* low quartz (silica), silicon interstitial, charge +1, spin 1/2, about C1 symmetry, nucleus: O with 3 Si at 1.74 to 1.85 Å, 1.85 Å from the atom with the most spin: r²SCAN on HSE06 geometries (remark: the state is in doubt; in a test radical the isotropic part was over 25% off the all-electron value) isotropic part of the ¹⁷O hyperfine tensor -37.6 MHz, anisotropic ¹⁷O hyperfine coupling constant b (A∥ = a + 2b) -4.53 MHz
* baddeleyite-type hafnium oxide, molybdenum replacing hafnium, charge +1, spin 1/2, about C1 symmetry, nucleus: O with 1 Mo at 1.89 Å and 2 Hf at 2.16 to 2.20 Å, 1.89 Å from the atom with the most spin: DD-PBE0 on HSE06 geometries isotropic part of the ¹⁷O hyperfine tensor 3.40 MHz, anisotropic ¹⁷O hyperfine coupling constant b (A∥ = a + 2b) -7.37 MHz, ¹⁷O C_Q 3.09 MHz, ∫(ρ↑ − ρ↓) dV over the atom's Voronoi cell 0.025 electrons
* α-alumina in No. 167, defect pair of an oxygen interstitial and an oxygen interstitial, charge +1, spin 1/2, about C1 symmetry, nucleus: O with 1 O at 1.33 Å and 2 Al at 1.82 to 2.16 Å, 1.33 Å from the atom with the most spin: DD-PBE0 on HSE06 geometries isotropic part of the ¹⁷O hyperfine tensor -29.0 MHz, anisotropic ¹⁷O hyperfine coupling constant b (A∥ = a + 2b) -51.0 MHz, ¹⁷O C_Q -15.9 MHz, ∫(ρ↑ − ρ↓) dV over the atom's Voronoi cell 0.258 electrons
* Si2N2O in Cmc21, P on Si's site next to interstitial H, charge +1, spin 1/2, about C1 symmetry, nucleus: O with 1 P at 1.55 Å and 1 Si at 1.68 Å, 2.4 Å from the atom with the most spin: r²SCAN on HSE06 geometries (remark: this charge is never the stable one; in a test radical the isotropic part was over 25% off the all-electron value) isotropic part of the ¹⁷O hyperfine tensor -18.9 MHz, anisotropic ¹⁷O hyperfine coupling constant b (A∥ = a + 2b) -4.53 MHz
* InGaZnO4 (IGZO) in No. 10, defect pair of lithium replacing zinc and nitrogen replacing oxygen, Ga and Zn ordered in rows, charge -1, spin 1/2, on the O site with 2 Ga and 2 Zn at a mean 2.03 Å, about Cs symmetry, nucleus: O with 2 Ga at 1.85 to 2.09 Å, 1 Zn at 1.95 Å and 1 Li at 1.99 Å, 2.78 Å from the atom with the most spin, mean of 2 alike: r²SCAN on HSE06 geometries (remark: in a test radical the isotropic part was over 25% off the all-electron value) isotropic part of the ¹⁷O hyperfine tensor -13.7 MHz, anisotropic ¹⁷O hyperfine coupling constant b (A∥ = a + 2b) -5.15 MHz
* GaAs (gallium arsenide), oxygen replacing arsenic, charge 0, spin 1/2, about C3v symmetry, nucleus: O with 3 Ga at 2.01 Å, part of the defect, 3.03 Å from the atom with the most spin: DD-PBE0 on HSE06 geometries (remark: this charge is never the stable one) isotropic part of the ¹⁷O hyperfine tensor -146 MHz, anisotropic ¹⁷O hyperfine coupling constant b (A∥ = a + 2b) -5.49 MHz, ¹⁷O C_Q 6.68 MHz, ∫(ρ↑ − ρ↓) dV over the atom's Voronoi cell 0.084 electrons
* rutile TiO2 in P42/mnm, Ga on Ti's site, charge +1, spin 1, about Cs symmetry, nucleus: O with 3 Ti at 1.93 to 2.00 Å, 2.75 Å from the atom with the most spin, mean of 4 alike: DD-PBE0 on HSE06 geometries isotropic part of the ¹⁷O hyperfine tensor -1.43 MHz, anisotropic ¹⁷O hyperfine coupling constant b (A∥ = a + 2b) -2.25 MHz, ¹⁷O C_Q 1.30 MHz, ∫(ρ↑ − ρ↓) dV over the atom's Voronoi cell 0.024 electrons
* monoclinic ZrO2 in P21/c, As on O's site, charge 0, spin 1/2, on the O site with 3 Zr at a mean 2.09 Å, about C1 symmetry, nucleus: O with 3 Zr at 2.08 to 2.23 Å, 2.6 Å from the atom with the most spin: PBEsol on HSE06 geometries (remark: this charge is never the stable one) isotropic part of the ¹⁷O hyperfine tensor -14.5 MHz, anisotropic ¹⁷O hyperfine coupling constant b (A∥ = a + 2b) -7.23 MHz, ¹⁷O C_Q -1.11 MHz, ∫(ρ↑ − ρ↓) dV over the atom's Voronoi cell 0.050 electrons
* beta-gallium oxide, chromium replacing gallium, charge +2, spin 1/2, on the Ga site with 4 O at a mean 1.84 Å, about Cs symmetry, nucleus: O with 1 Cr at 1.71 Å and 2 Ga at 1.92 to 2.13 Å, 1.71 Å from the atom with the most spin, mean of 2 alike: hybrid DFT (HSE06) isotropic part of the ¹⁷O hyperfine tensor 4.75 MHz, anisotropic ¹⁷O hyperfine coupling constant b (A∥ = a + 2b) -9.98 MHz, ∫(ρ↑ − ρ↓) dV over the atom's Voronoi cell -0.002 electrons, net s-electron spin within the atom's projector augmented-wave sphere -0.001 electrons, p-projected spin magnetization within the atom's PAW sphere -0.014 electrons
* wurtzite ZnO in P63mc, As on O's site, charge +1, spin 1, about C1 symmetry, nucleus: O with 4 Zn at 1.92 to 1.99 Å, 3.34 Å from the atom with the most spin: hybrid DFT (HSE06) isotropic part of the ¹⁷O hyperfine tensor -9.90 MHz, anisotropic ¹⁷O hyperfine coupling constant b (A∥ = a + 2b) -4.98 MHz, ¹⁷O C_Q -0.86 MHz, electric field gradient asymmetry parameter 0.40, ∫(ρ↑ − ρ↓) dV over the atom's Voronoi cell 0.058 electrons, net s-electron spin within the atom's projector augmented-wave sphere 0.003 electrons
* HfZrO4 (HZO) in No. 7, magnesium replacing hafnium, polar orthorhombic phase, Hf and Zr in alternate (001) planes, charge -1, spin 1/2, about C1 symmetry, nucleus: O with 1 Hf at 2.06 Å and 2 Zr at 2.06 to 2.16 Å, 2.83 Å from the atom with the most spin: PBEsol on HSE06 geometries isotropic part of the ¹⁷O hyperfine tensor -1.45 MHz, anisotropic ¹⁷O hyperfine coupling constant b (A∥ = a + 2b) -3.43 MHz, ¹⁷O C_Q -1.09 MHz, ∫(ρ↑ − ρ↓) dV over the atom's Voronoi cell 0.020 electrons
* bixbyite In2O3 in Ia-3, N on O's site next to Si on In's site, charge +1, spin 1/2, on the In site with 6 O at a mean 2.19 Å, about C1 symmetry, nucleus: O with 1 Si at 1.68 Å and 2 In at 2.47 to 2.48 Å, 2.74 Å from the atom with the most spin: DD-PBE0 on HSE06 geometries (remark: this charge is never the stable one) isotropic part of the ¹⁷O hyperfine tensor -8.79 MHz, anisotropic ¹⁷O hyperfine coupling constant b (A∥ = a + 2b) -6.81 MHz, ¹⁷O C_Q -4.65 MHz, ∫(ρ↑ − ρ↓) dV over the atom's Voronoi cell 0.037 electrons